{"compound": "orthorhombic CeHf₂N₄", "space_group": "Cmcm", "method": "r²SCAN", "shear modulus [GPa]": 122, "Young's modulus [GPa]": 309}
{"compound": "GaMoF6", "space_group": "R-3", "method": "r2SCAN+U", "bulk modulus [GPa]": 34}
{"compound": "cubic Lu₂O₇Ru₂", "space_group": "Fd3̄m", "system": "u: 6.0, double counting: following, kelvin: 600", "method": "PBEsol+DMFT at 600 K with U = 6 eV", "magnetic ions' share of the states at the poorer edge of the gap by DMFT, taken as 0 if there is no gap or a wide band sets it [%]": 0.00}
{"compound": "tetragonal Br₅MnRb₃", "space_group": "I4/mcm", "system": "(101)-oriented surface", "method": "r²SCAN", "surface energy [J/m²]": 0.2}
{"compound": "ScInTe2", "space_group": "R-3m", "system": "neutral Te vacancy, Te-rich", "method": "r2SCAN+rVV10", "formation energy [eV]": 3.3}
{"compound": "monoclinic In₁₅Sb₁₆Y", "space_group": "Cm", "method": "r2SCAN+rVV10", "formation energy [eV per atom]": -0.2}
{"compound": "orthorhombic BeCdTe₂", "space_group": "Pna2₁", "method": "r2SCAN+rVV10", "bulk modulus [GPa]": 51}
{"compound": "BiAsTe3", "space_group": "P21/m", "system": "neutral Te vacancy, Te-rich", "method": "r2SCAN+rVV10", "formation energy [eV]": 1.2}
{"compound": "Ga4SiO8", "space_group": "C2/m", "method": "r2SCANh", "magnetic moment [μB per atom]": 0.0}
{"compound": "orthorhombic MgO₄Se", "space_group": "Cmcm", "method": "HSE06", "computed least direct gap [eV]": 5.43}
{"compound": "rhombohedral Ga₇Te₁₀", "space_group": "R32", "system": "(123̄2)-oriented surface", "method": "r²SCAN", "remark": "perhaps lowered by a distortion", "surface energy [J/m²]": 0.3}
{"compound": "orthorhombic GaGdO₃", "space_group": "Pnma", "method": "HSE06", "computed band gap [eV]": 5.7}
{"compound": "monoclinic As₃Be₂Ge₂P", "space_group": "C2", "method": "HSE06", "computed least direct gap [eV]": 1.68}
{"compound": "rhombohedral Bi₆NpO₁₂", "space_group": "R3̄", "method": "HSE06", "computed least direct gap [eV]": 3.17}
{"compound": "monoclinic CuLa₂Si₂", "space_group": "C2/m", "method": "r²SCAN", "volume [Å³ per atom]": 23}
{"compound": "trigonal GeO₆TeZn", "space_group": "P312", "method": "HSE06", "computed band gap [eV]": 3.9}
{"compound": "tetragonal F₁₀Mg₃Rb₄", "space_group": "I4/mmm", "method": "r²SCAN", "magnetic moment [μB per atom]": 0.0}
{"compound": "tetragonal GeP₄SiZn₂", "space_group": "I4̄", "method": "r2SCAN+rVV10", "elongation of the equilibrium shape": 1.02, "flatness of the equilibrium shape": 1, "share of the equilibrium shape on its main form of face [%]": 41, "mean surface energy of the equilibrium shape [J/m²]": 1.14, "formation energy of a 5 nm particle [eV per atom]": -0.165, "sphericity of the equilibrium shape": 0.95}
{"compound": "orthorhombic Pd₄RbSe₂", "space_group": "Cmmm", "system": "(010)-oriented surface", "method": "r²SCAN", "adsorption energy of OH by r2SCAN [eV]": -0.96, "adsorption energy of OOH by r2SCAN [eV]": 2.20, "adsorption energy of OH less that of OOH by r2SCAN [eV]": -3.157}
{"compound": "hexagonal Pd₅Y₃", "space_group": "P6̄2m", "method": "r2SCAN+rVV10", "shear modulus [GPa]": 31, "Young's modulus [GPa]": 84}
{"compound": "cubic Bi₄Cu₃La₃", "space_group": "I4̄3d", "system": "hydrogen interstitial (Hᵢ)", "method": "the study of a defect (r2SCAN+rVV10, against HSE06's band edges)", "defect's formation energy in mid-gap, under the growth that favours it [eV]": 1.36}
{"compound": "tetragonal BiNiO₄", "space_group": "I4₁md", "method": "HSE06", "computed least direct gap [eV]": 1.54, "density [g/cm³]": 7.89, "energy above competing phases [meV/atom]": 185}
{"compound": "tetragonal Ge₃LaOs", "space_group": "I4mm", "system": "(103)-oriented surface", "method": "r²SCAN", "surface energy [J/m²]": 1.3}
{"compound": "CaTi3N", "space_group": "P4/mmm", "method": "r²SCAN", "volume [Å³ per atom]": 17}